We ran DFT-PBEsol on the band of the O-H stretch of hydrogen-bonded OH bonded to two Al (the higher in wavenumber of 2 such; one mode per cell) at the reacting site before the step O-H* + O-Hf(OH)3* → (O)2Hf(OH)2* + H2O (earlier: HfCl4 binds at O-H and loses Cl as HCl, then H2O replaces the grafted group's Cl with OH, releasing HCl (three times)) on hydroxylated α-Al2O3(0001) with a bridging OH density of 15.3 nm⁻² (1.4 nm² supercell) (remark: such values missed their lab check in r2SCAN+rVV10) and found that its vibrational frequency in the harmonic approximation is 3464 cm⁻¹. We ran r²SCAN+rVV10 on the band of the Si-O stretch of O bonded to Hf and Si (mixed with the Hf-O stretch of O bonded to Hf and Si; one mode per cell) at the reacting site before the step O-HfCl3* + iPrOH → O-HfCl2(OiPr)* + HCl (earlier: HfCl4 binds at O-H and loses Cl as HCl) on α-cristobalite SiO2(101) slab bearing 4.9 single silanols (≡Si-OH) per square nanometer of surface (1.6 nm² supercell) (remark: such values missed their lab check in r2SCAN+rVV10) and found that its vibrational frequency in the harmonic approximation is 1030 cm⁻¹ and its harmonic vibrational frequency upon H-to-D isotopic substitution is 1032 cm⁻¹. We ran DFT-PBEsol on the band of the symmetric Ge-Si stretch of SiH2 bonded to two Ge (one mode per cell) at the reacting site before the step SiH2* → Si* + H2(g) (bridging the two atoms of one dimer (Ge and Ge)) on otherwise H-covered Si(001)-2×1, with its top layer of Ge (2.4 nm² cell) and found that its vibrational frequency in the harmonic approximation is 389 cm⁻¹. We ran r²SCAN+rVV10 on the band of the bend of OH bonded to Hf (one mode per cell) at the reacting site before the step O-H* + SiH3(NSi2H6) → O-SiH3* + disilazane on hydroxylated m-HfO2(-111) (2.3 terminal OH and 2.3 μ-OH per nm²) (1.3 nm² supercell) (remark: such values missed their lab check in r2SCAN+rVV10) and found that its vibrational frequency in the harmonic approximation is 693 cm⁻¹.